DFT results

Task: estimate the r2SCAN on r2SCAN+rVV10 geometries result for a C atom (in C10H31N5Ta; bonded to 3 H and N; one of 10 alike) of reacted Ta(NMe2)5 (turned into C10H31N5Ta (with H from the slab, on O)) on amorphous SiO2 with 4.1 OH per nm² (coverage 0.69 per nm²) (remark: one small patch, and a learned potential made the glass; the surface is metastable, as it has a lower form; other products may be lower).
Answer: ground-state q_Bader(C) 0.39 e, final-state partial charge on C from Bader analysis, including the charge of the core hole -0.77 e, increase in the adsorbate's Bader electron population with the core hole (an overestimate of the charge transfer) 0.07 and peak-to-peak variation of the initial-state carbon 1s shift among like atoms 0.38 eV